When a free-standing (-111) film of 6 cation layers cut from monoclinic (P21/c) Hf0.5Zr0.5O2 (Hf and Zr in alternate planes, 2×1 cell, bare, doped with 1 Si for Hf per 88 Å² cell, dopants in the middle layers) is calculated with r2SCAN+rVV10 (remark: not checked against measurements), the silicon doping energy ΔE for film + SiO2 (α-cristobalite) → doped film + HfO2 (monoclinic) is 2.214 eV per Si and the size of the change in the vacuum-level discontinuity caused by doping is 0.19 eV.